Sr2Cu4SnGe3 (P-4m2), point defect V_Sn^{0}, calculated in a cell of 40 atoms
functional: LDA
density of electronic states g(E) within roughly 0.4 eV on either side of the Fermi level: 0.426 states/eV per atom

Ba2RhAgN (P4/mmm)
functional: AM05
density of electronic states g(E) within roughly 0.4 eV on either side of the Fermi level: 0.414 states/eV per atom

CoAlSi (F-43m), point defect V_Si^{0}, calculated in a cell of 24 atoms
functional: LDA
density of electronic states g(E) within roughly 0.4 eV on either side of the Fermi level: 0.624 states/eV per atom

NbRu3Ge2 (P4/mmm)
functional: r²SCAN
density of electronic states g(E) within roughly 0.4 eV on either side of the Fermi level: 0.550 states/eV per atom

TiHf4NbC6 (P3m1), W substituting for Hf (site 1 of 4), 1 in 16
functional: r²SCAN
density of electronic states g(E) within roughly 0.4 eV on either side of the Fermi level: 0.198 states/eV per atom

TaWCr4 (F-43m), point defect V_Ta^{0}, calculated in a cell of 24 atoms
functional: HISS
density of electronic states g(E) within roughly 0.4 eV on either side of the Fermi level: 0.514 states/eV per atom

LaZrPd6 (P4/mmm)
functional: HSE
density of electronic states g(E) within roughly 0.4 eV on either side of the Fermi level: 0.156 states/eV per atom

Mg2Cu3Ge (P6_3/mmc)
functional: LDA
density of electronic states g(E) within roughly 0.4 eV on either side of the Fermi level: 0.206 states/eV per atom

Ag7Sn (Fm-3m), point defect V_Sn^{0}, calculated in a cell of 32 atoms
functional: r²SCAN
density of electronic states g(E) within roughly 0.4 eV on either side of the Fermi level: 0.279 states/eV per atom

Hf4IrAu (P4/mmm), point defect In_Au, 25% In substitution
functional: optB88-vdW
density of electronic states g(E) within roughly 0.4 eV on either side of the Fermi level: 0.610 states/eV per atom

Sr5MgZn2 (Fmmm), point defect Ba_Sr (9-fold site), on 1 of 20 sublattice sites
functional: GGA-PBEsol
density of electronic states g(E) within roughly 0.4 eV on either side of the Fermi level: 1.135 states/eV per atom

MgScIrPt (P4mm), point defect V_Mg^{0}, calculated in a cell of 32 atoms
functional: HSE
density of electronic states g(E) within roughly 0.4 eV on either side of the Fermi level: 0.218 states/eV per atom

ZnVAlO4 (Imma), point defect Mn_V, on 1 of 4 sublattice sites
functional: GGA-PBEsol
density of electronic states g(E) within roughly 0.4 eV on either side of the Fermi level: 0.351 states/eV per atom
spin polarization near the Fermi level: 95.44 %
net spin magnetisation per cell: 10 μ_B
largest local magnetic moment (spin contribution): 3.571 μ_B

ordered Zr0.5Hf0.5Pd (Cmmm)
functional: GGA-PBEsol
density of electronic states g(E) within roughly 0.4 eV on either side of the Fermi level: 0.920 states/eV per atom
G_VRH: 30.50 GPa
polycrystalline Young's modulus (Hill): 85.68 GPa
Voigt-Reuss-Hill Poisson ratio ν_VRH: 0.404
longitudinal wave velocity of the polycrystalline aggregate: 4.127 km/s
shear sound speed (polycrystalline): 1.653 km/s

PdGa5 (I4/mcm), point defect Ni_Pd, on 1 of 4 sublattice sites
functional: LDA
remark: doubtful
density of electronic states g(E) within roughly 0.4 eV on either side of the Fermi level: 0.255 states/eV per atom

CeAl2Ge2 (P-3m1)
functional: HSEsol
remark: doubtful: the cells may be in different spin or electronic states, so their differences needn't come from the stated change
density of electronic states g(E) within roughly 0.4 eV on either side of the Fermi level: 0.601 states/eV per atom
spin polarization near the Fermi level: 58.41 %
largest local magnetic moment (spin contribution): 1.028 μ_B

La2InGa4Al3 (P-4m2)
functional: r²SCAN
density of electronic states g(E) within roughly 0.4 eV on either side of the Fermi level: 0.405 states/eV per atom

ordered PtSe1.5Te0.5 (P3m1)
functional: r²SCAN+D3(BJ)
density of electronic states g(E) within roughly 0.4 eV on either side of the Fermi level: 0.282 states/eV per atom

ZrTa2NbN4 (P-6m2), neutral N vacancy (next to 3 Nb and 3 Ta), 32-atom cell
functional: MS-B86bl
density of electronic states g(E) within roughly 0.4 eV on either side of the Fermi level: 0.345 states/eV per atom

V2MoMn (Fm-3m), point defect Fe_Mn, on 1 of 8 sublattice sites
functional: HSE
density of electronic states g(E) within roughly 0.4 eV on either side of the Fermi level: 0.509 states/eV per atom

MnFe14Ge (Cmmm), point defect Ge_Fe^{0} (site 4 of 6), calculated in a cell of 32 atoms
functional: r²SCAN
density of electronic states g(E) within roughly 0.4 eV on either side of the Fermi level: 0.632 states/eV per atom
spin polarization near the Fermi level: -36.60 %
net spin magnetisation per cell: 75.34 μ_B
largest local magnetic moment (spin contribution): 3.079 μ_B

Sr2Au3Ag (Cm), point defect V_Sr^{0} (site 2 of 2), calculated in a cell of 24 atoms
functional: r²SCAN
density of electronic states g(E) within roughly 0.4 eV on either side of the Fermi level: 0.283 states/eV per atom

Hf3Nb3Si2 (R-3)
functional: GGA-PBEsol
density of electronic states g(E) within roughly 0.4 eV on either side of the Fermi level: 1.014 states/eV per atom

Ir3Pt (P4/mmm)
functional: HSE
density of electronic states g(E) within roughly 0.4 eV on either side of the Fermi level: 0.827 states/eV per atom